amorphous SiO<sub>2</sub> slab with an areal density of 4.1 OH per nm², etch step (*O)2SiF2 + HF(g) + HF(g) → (*O)SiF3 + *OH + HF(g) (HF breaking the Si-O back bond, with a second HF as the proton's relay), 1.45 nm² cell, Si site starting with 1.58 and 1.58 Å bonds to F and 1.59 and 1.61 Å bonds to O / RPBE//r2SCAN+rVV10 (remark: not checked against measurements; one patch of a glass that a learned potential made; one site of one small amorphous model; the reference surface relaxed to a lower form; the surface is metastable, as it has a lower form) / co-adsorption energy of both molecules before reaction (negative if bound) -0.63 eV / reaction energy (from the separated reactants to the separated products) -0.07 eV / reaction energy (from the separated reactants to the separated products, at the best site found) -0.58 eV / reaction energy (from the separated reactants to the adsorbed products, before desorption) -0.42 eV
Si(110), with one H on each top Si atom, etch step (*Si)(*SiH)2SiF + HF(g) + NH3(g) → (*Si)(*SiH)SiF2 + *SiH2 + NH3(g) (HF breaking the Si-Si chain bond, with NH3 as the proton's relay), 1.25 nm² cell / HSE06-D3(BJ)//r2SCAN+rVV10 (remark: not checked against measurements) / co-adsorption energy of both molecules before reaction (negative if bound) -0.94 eV / reaction energy (from the separated reactants to the separated products) -0.24 eV / reaction energy (from the separated reactants to the adsorbed products, before desorption) -0.51 eV / desorption energy of the gaseous product 0.27 eV
β-Si<sub>3</sub>N<sub>4</sub>(0001) with surface group densities of 6.0 nm⁻² for NH<sub>2</sub> and 6.0 nm⁻² for NH, etch step (*N)2(*NH)SiBr + HF(g) + H2O(g) → (*N)2SiBrF···*NH2 + H2O(g) (HF adding across the Si-N back bond (to *NH), with H2O as the proton's relay), lateral cell size: 1.50 nm² / RPBE//r2SCAN+rVV10 (remark: not checked against measurements) / co-adsorption energy of both molecules before reaction (negative if bound) -0.49 eV
InP(100)-(2×2), ending in P dimers with one H each, etch step *In + *PH + HF(g) + NH3(g) → *In-F + *PH-H + NH3(g) (HF splitting its H-F bond over In and PH, with NH3 as the proton's relay), in-plane supercell area: 1.39 nm2 / ωB97M-V//r2SCAN+rVV10 (remark: not checked against measurements) / co-adsorption energy of both molecules before reaction (negative if bound) -1.12 eV / reaction energy (from the separated reactants to the separated products) -0.58 eV / reaction energy (from the separated reactants to the adsorbed products, before desorption) -0.86 eV / desorption energy of the gaseous product 0.29 eV
(100)-oriented Si<sub>0.5</sub>Ge<sub>0.5</sub> with every surface dimer passivated as Si–OH and Ge–H, on alternate sides of the dimer row, etch step (*Ge)2(*GeH)Si(OH) + HF(g) + H2O(g) → (*Ge)2(*GeH)SiF + H2O(g) + H2O(g) (HF replacing OH, with H2O as the proton's relay), at the silicon atom that originally has one 1.66 Å Si-O bond and 2.39, 2.39 and 2.46 Å Si-Ge bonds, losing the 1.66 Å bond, 1.22 nm² per cell / HSE06-D3(BJ)//r2SCAN+rVV10 with a CCSD(T) cluster correction (remark: not checked against measurements; one random arrangement of the alloy) / co-adsorption energy of both molecules before reaction (negative if bound) -1.09 eV / reaction energy (from the separated reactants to the separated products) -0.35 eV / reaction energy (from the separated reactants to the adsorbed products, before desorption) -1.09 eV / desorption energy of both gaseous products 0.74 eV
GaN(10-10), with one OH on each top Ga and one H on each top N, etch step *Ga + *OH + HCl(g) + H2O(g) → *Ga-Cl + H2O(g) + H2O(g) (HCl turning OH into H2O, with H2O as the proton's relay), 0.99 nm² cell / r2SCAN+rVV10 (remark: not checked against measurements) / co-adsorption energy of both molecules before reaction (negative if bound) -1.14 eV / reaction energy (from the separated reactants to the separated products) -0.58 eV / reaction energy (from the separated reactants to the adsorbed products, before desorption) -1.52 eV / desorption energy of both gaseous products 0.95 eV
monoclinic HfO<sub>2</sub>(-111) hydroxylated with 2.3 terminal OH, 2.3 bridging OH and 2.3 H<sub>2</sub>O per nm², etch step *Hf + *OH + HF(g) + H2O(g) → *Hf-F + H2O(g) + H2O(g) (HF turning OH into H2O, with H2O as the proton's relay), in-plane supercell area: 1.31 nm2 / ωB97M-V//r2SCAN+rVV10 (remark: not checked against measurements) / co-adsorption energy of both molecules before reaction (negative if bound) -1.68 eV / reaction energy (from the separated reactants to the separated products) -0.31 eV / reaction energy (from the separated reactants to the separated products, at the best site found) -0.48 eV / reaction energy (from the separated reactants to the adsorbed products, before desorption) -2.16 eV
Ge(110) with a single hydrogen atom chemisorbed on each first-layer germanium atom, etch step (*Ge)(*GeH)2GeH + H2O(g) + NH3(g) → (*Ge)(*GeH)2Ge(OH) + H2(g) + NH3(g) (H2O replacing H, with NH3 as the proton's relay), lateral cell size: 1.36 nm² / HSE06-D3(BJ)//r2SCAN+rVV10 with a CCSD(T) cluster correction (remark: not checked against measurements) / co-adsorption energy of both molecules before reaction (negative if bound) -0.52 eV / reaction energy (from the separated reactants to the separated products) 0.05 eV / reaction energy (from the separated reactants to the adsorbed products, before desorption) -0.25 eV / desorption energy of both gaseous products 0.30 eV
fluorinated α-Al2O3(0001), with 15.3 bridging F per nm², etch step *AlF3 + *O + HF(g) + HF(g) → *AlF3-F + *O-H + HF(g) (HF splitting its H-F bond over AlF3 and O, with a second HF as the proton's relay), in-plane supercell area: 1.37 nm2 / RPBE//r2SCAN+rVV10 (remark: not checked against measurements) / co-adsorption energy of both molecules before reaction (negative if bound) -0.10 eV
4H-SiC(0001) surface with each topmost Si atom capped by one OH, etch step (*C)3Si(OH) + HF(g) + HF(g) → (*C)2SiF(OH) + *CH + HF(g) (HF breaking the Si-C back bond, with a second HF as the proton's relay), lateral cell size: 0.98 nm² / rev-vdW-DF2//r2SCAN+rVV10 (remark: not checked against measurements; on the hexagonally stacked one of this polytype's two terraces) / co-adsorption energy of both molecules before reaction (negative if bound) -0.97 eV / reaction energy (from the separated reactants to the separated products) 1.60 eV / reaction energy (from the separated reactants to the separated products, at the best site found) 1.48 eV / reaction energy (from the separated reactants to the adsorbed products, before desorption) 1.18 eV / desorption energy of the gaseous product 0.42 eV